DFT results

Crystal & Symmetry & Case & Theory & Remark & Result \\
\hline
H2ZrTeO6 & R-3 & pressure: 16 GPa & r2SCAN meta-GGA & doubtful & hole effective mass mh* harmonically averaged over directions 1.081 mₑ \\
TiGeN2O & Cc & shear strain of +2.25% between the [001] and [100] directions & GGA-PBE & - & hole effective mass mh* harmonically averaged over directions 1.972 mₑ; elastic strain energy 0.606 meV atom⁻¹; shear stress τ 0.548 GPa \\
In2AgNaS4 & C2/m & - & PW91 & - & hole effective mass mh* harmonically averaged over directions 0.880 mₑ \\
SnHfSrBaO6 & Pmmm & - & r2SCAN meta-GGA & doubtful & hole effective mass mh* harmonically averaged over directions 1.197 mₑ \\
TiZrBa2O6 & Fm-3m & pressure: 7.5 GPa & GGA-PBE & doubtful & hole effective mass mh* harmonically averaged over directions 1.213 mₑ \\
RbMg4ScAs4 & P2/m & +1% biaxial strain in the (001) plane & GGA-PBE & - & hole effective mass mh* harmonically averaged over directions 0.211 mₑ \\
ordered Si0.5Ge2.5N4 & Pm & +1.6% (001) biaxial strain & GGA-PBE & - & hole effective mass mh* harmonically averaged over directions 1.456 mₑ; elastic strain energy 6.311 meV atom⁻¹; mean biaxial stress (tension positive) 5.343 GPa \\
Sn4S2TeSe & Pm & -2.4% (001) biaxial strain & optB88-vdW & - & hole effective mass mh* harmonically averaged over directions 0.446 mₑ \\
Cs2S3 & Cmc21 & +1.8% shear strain between [010] and [001] & r2SCAN meta-GGA & - & hole effective mass mh* harmonically averaged over directions 3.723 mₑ; elastic strain energy 0.220 meV atom⁻¹; shear stress τ 0.113 GPa \\
ordered Si0.5Ge0.5O2 & P2_1/c & - & GGA-PBEsol & - & hole effective mass mh* harmonically averaged over directions 1.242 mₑ \\
M'-YTaO4 & P2/c & +1.5% biaxial strain in the (100) plane & DFT-LDA & - & hole effective mass mh* harmonically averaged over directions 1.797 mₑ; elastic strain energy 4.807 meV atom⁻¹; mean biaxial stress (tension positive) 4.250 GPa \\
defect chalcopyrite In2CdTe4 & I-4 & - & DFT-LDA & - & hole effective mass mh* harmonically averaged over directions 0.150 mₑ \\